| compound | system | theory | remark | ¹⁷O QCC (C_Q) [MHz] | asymmetry ηQ of the quadrupole coupling tensor |
|---|---|---|---|---|---|
| amorphous InGaZnO4 of low density (5.24 g/cm³) | O atom (bonded to 1 In, 1 Ga and 2 Zn; 2.87 Å from the defect) at an O vacancy (charge +2; the missing O was bonded to 1 In, 1 Ga and 2 Zn; nearest metals In at 2.3 Å, Zn at 2.4 Å, Zn at 2.5 Å, Ga at 2.8 Å and Zn at 3.4 Å) | r²SCAN | such values missed their lab check; a learned potential made the glass | 3.27 | 0.81 |